DFT results

Calculations on CH3CNC adsorbed on Ni-terminated δ-Ni2Si(100) (axes b < a < c) with RPBE//rev-vdW-DF2 (remark: the same calculation in rev-vdW-DF2 missed its lab check) yield a formation energy (against CH4(g), NH3(g) and H2(g)) of 5.61 eV.
With TASK, we obtain for N on O's site with added F near the interface of amorphous Al2O3 on amorphous InGaZnO4 (6.5 Å into the amorphous InGaZnO4 from interface 1) (remark: one site in one model; includes a wider rearrangement of the stack; the same calculation in HSE06 missed its lab check) a transition level above valence band of amorphous InGaZnO4 (0/-2) of 1.33 eV.
With r2SCAN+rVV10, we obtain for ZrCl4 adsorbed on GaN(0001), with OH on three in four of the top Ga atoms and H2O on the rest (coverage 0.95 per nm², reacted: split into ZrCl3 (on O) and Cl (on Ga), 1 Zr-Cl bond opened) (remark: not checked against measurements; the slab has an unscreened polarization field; the surface is metastable, as it has a lower form; other products may be lower) a reactive adsorption energy from the gas (negative if exothermic) of -2.79 eV.
With r2SCAN+rVV10, we obtain for the etch reaction InF3(s) + HCl(g) → InF2Cl(g) + HF(g) of InF3 (bulk) (R-3c) an overall reaction energy per atom removed of 3.02 eV.
Calculations on a Ga atom (with a share of the trapped electrons; neighbours O at 1.82, 1.86 and 1.91 Å; nearest metal In at 2.71 Å; 1.48 Å from the defect) at an O vacancy (charge 0; the missing O was bonded to 1 In, 1 Ga and 2 Zn; nearest metals Ga at 1.5 Å, In at 2.0 Å, Zn at 2.1 Å, Zn at 2.8 Å and Zn at 2.9 Å) in amorphous phase of In-Ga-Zn-O with 5:1:6 cation stoichiometry with LAK on r2SCAN geometries (remark: such values missed their lab check; a learned potential made the glass) yield a quadrupole coupling C_Q of ⁷¹Ga of 14.1 MHz and a field-gradient asymmetry η of 0.24.
With r2SCAN-D4//ωB97X-D3(BJ), we obtain for the gas-phase ion-pair formation e⁻ + Sr(C5Me5) → Sr⁺ + C5Me5⁻ + e⁻ (remark: not checked against measurements) a thermochemical threshold energy at 0 K of 7.03 eV.
With RPBE//r2SCAN+rVV10, we obtain for the reaction Al(CH3)2* + F* → Al vacancy + AlF(CH3)2(g) at a top Al atom (originally bonded to 5 F) on α-AlF3(01-12) at its fivefold site (1.92 nm² cell) (remark: not checked against measurements) a desorption energy of the etch product of 1.02 eV.
Calculations on an isolated pair of neutral I and Xe atoms (lowest electronic state found, relative to the separate atoms) with scalar-relativistic Hartree-Fock (remark: not checked against measurements) yield an interaction energy (0.8 Å apart) of 832.2 eV, an interaction energy (0.9 Å apart) of 538.5 eV, an interaction energy (1 Å apart) of 354.7 eV, an interaction energy (1.1 Å apart) of 240.7 eV, an interaction energy (1.2 Å apart) of 168.0 eV and an interaction energy (1.3 Å apart) of 119.8 eV.
Calculations on Cu on the Hf site in hafnium zirconate (Pc, No. 7) (spin state with total moment 2 μB for defect charge -1 and 1 μB for defect charge -2) with r2SCAN meta-GGA (remark: the host also self-traps holes; such barriers missed their lab check, and real ones can be far lower) yield a Marcus capture barrier (hole capture at charge -2) of 0.05 eV.
Calculations on the recoil ejection of H from the surface of hydrogen-terminated silicon (111) surface with one H on each topmost atom (3.642 eV H recoil perpendicular to and away from the surface, outermost site, 1 H–Si surface bond, cell area 1.15 nm², 0 K, one run) with r2SCAN molecular dynamics yield a force pulling the H back (at 2.16 fs) of 2.93 eV/Å, a force pulling the H back (at 5.06 fs) of 2.30 eV/Å, a force pulling the H back (at 9.53 fs) of 0.73 eV/Å and a force pulling the H back (at 14.91 fs) of 0.34 eV/Å.
Calculations on H substituting for O at the 180° domain wall on (010) in ferroelectric orthorhombic (Pca2_1) HfO2 (Pbca-like wall, tetragonal distortion reversed, polar layers in registry, charge state +1, defect at (0.25, 0.75, 0.25) in the nonpolar parent cell, 3-fold coordinated O site, one defect per 53 Å² of wall area) with r2SCAN+rVV10 (remark: not checked against measurements; uncorrected for its images' field, which can attract the wall) yield a binding energy to the wall (positive if they attract) of 0.001 eV and a size of its energy difference between the two domains of 0.000 eV.
Calculations on a native Si interstitial in quartz (silicon(IV) oxide) (P3221, No. 154) (charge +4, atom: O with 3 Si at 1.73 to 1.80 Å, 1.8 Å from the defect) with r2SCAN ΔSCF (remark: such values missed their lab check) yield a final-state (screening) part of the O 1s shift (relative to the perfect crystal) of -0.30 eV.
Calculations on an unsupported 5-cation-layer HfO2 (101) slab cleaved from the tetragonal P42/nmc phase (indexed with a = 3.6 Å, b = 3.6 Å, c = 5.2 Å, coverage of 4 H2O per 45 Å² on each surface) with r2SCAN on r2SCAN+rVV10 geometries (remark: not checked against measurements) yield an energy of the crystal that it was cut from relative to the bulk monoclinic (P21/c) phase of 147.5 meV per cation.
With r2SCAN+rVV10, we obtain for wurtzite AlN in which Ca replaces 2.08% of the cations and O replaces 2.08% of the anions (no applied stress, one SQS realization with cell contents Al47CaN47O) (remark: not checked against measurements) a lattice constant a of 3.117 Å and a lattice constant c of 4.981 Å.
Calculations on CoCp2 adsorbed on bare Mo(110) (coverage 0.89 per nm², intact) with rev-vdW-DF2 (remark: partly dissociated, with a bond stretched by over 18%) yield a shortest bond from adsorbate Co to surface Mo of 2.53 Å.
With HSE06 hybrid DFT, we obtain for wurtzite GaN:Sc with 16.7% cation substitution and Sc columns running along the c axis (Ga40Sc8N48 periodic cell, no epitaxial constraint, relaxed lattice) (remark: not checked against measurements) a longitudinal sound speed along c at open circuit of 7.74 km/s.
Calculations on a 5-layer stack of WS2 in AbA BcB AbA BaB AcA stacking (sites lettered from the bottom, anions in capitals) with rev-vdW-DF2 with spin-orbit coupling (remark: not checked against measurements) yield a valence band maximum relative to the vacuum above (at Γ) of -5.395 eV, a share of the valence band maximum on layer 1 from the bottom of 8 %, a share of the valence band maximum on layer 2 from the bottom of 35 %, a share of the valence band maximum on layer 3 from the bottom of 34 %, a share of the valence band maximum on layer 4 from the bottom of 19 % and a share of the valence band maximum on layer 5 from the bottom of 5 %.
Calculations on Mo(CO)6 adsorbed on a full inhibitor layer of (dimethylamino)trimethylsilane (bound by SiMe3(NMe2) → SiC5H14N* + ½ H2; 2.0 per nm²), less one molecule per cell, on clean tungsten (110) surface (1.48 nm² supercell) with optB88-vdW//r2SCAN+rVV10 (remark: not checked against measurements) yield a molecular adsorption energy (negative if bound) of -0.79 eV.
Calculations on Ge on Mg's site in MgO (Fm-3m) (neutral) with r2SCAN meta-GGA yield a displacement of Ge from the lattice site of 0.00 Å.
Calculations on an O atom (neighbours Ga at 1.81 Å (which has 3 O), Zn at 1.97 Å (4 O), Zn at 1.99 Å (4 O); 2.62 Å from the defect) at an O vacancy (charge +1; the missing O was bonded to 2 Ga and 1 Zn; nearest metals Ga at 1.8 Å, Ga at 1.8 Å, Zn at 2.2 Å, Ga at 3.2 Å and In at 3.4 Å) in amorphous InGaZnO4 of low density (5.24 g/cm³) with HSE06 on r2SCAN geometries (remark: a learned potential made the glass; this form is never the stable one in HSE06) yield a net s spin on the atom (in its PAW sphere) of 0.007 electrons and a net p spin on the atom (in its PAW sphere) of 0.061 electrons.
With r2SCAN on HSE06 geometries, we obtain for C on Al's site next to a vacancy of Al in α-Al2O3 (R-3c) (charge 0, spin 1, about C1 symmetry, nucleus: C with 3 O at 1.28 to 1.29 Å, part of the defect, 6.52 Å from the atom with the most spin) (remark: the ground state is unsure; in a test radical the isotropic part was over 25% off the all-electron value) an isotropic ¹³C hyperfine coupling a of -0.02 MHz and an axial ¹³C hyperfine coupling b (A∥ = a + 2b) of 0.31 MHz.
Calculations on H on the As site in gallium monoarsenide (defect charge -2, off-center H resembling an interstitial next to a vacancy, scattering by free carriers excluded, 1e20 defects per cm³) with PBEsol (partly with r2SCAN force constants) + T-matrix and Boltzmann transport (remark: the same calculation in r2SCAN missed its lab check on dopants that give free carriers; may not be converged in the phonon mesh; from a small supercell, whose images affect the defect strongly; rough, as an atom is too loosely held to be harmonic; rough, as it relaxed to another structure than r2SCAN's; that move may be an artifact of one k-point; rough, as its distortion may be an artifact of one k-point) yield a lattice thermal conductivity at 300 K (with only the defect's mass change) of 30.3 W/(m K).
With HSE06 on r2SCAN geometries, we obtain for a Ga atom (bonded to 5 O; to 6 O without the defect; 3.79 Å from the defect) at interstitial H (charge -1; as a hydroxyl; nearest metals Ga at 2.5 Å, Ga at 2.6 Å, Ga at 2.6 Å, Ga at 2.6 Å and In at 2.6 Å) in amorphous phase of In-Ga-Zn-O with 1:2:1 cation stoichiometry (remark: such values missed their lab check; a learned potential made the glass; metals trap two of the electrons, and in HSE06 such forms are almost never as stable as charge +1) a quadrupole coupling C_Q of ⁷¹Ga of 16.8 MHz.
With BEEF-vdW on rescaled rev-vdW-DF2 geometries, we obtain for the N adatom on Cu(100) (most favorable site, 1.7 N atoms nm⁻²) (remark: the same calculation in rev-vdW-DF2 missed its lab check on pure metals) an adsorption energy (N taken from gaseous NH3 minus 3/2 H2, negative if exothermic) of 1.65 eV.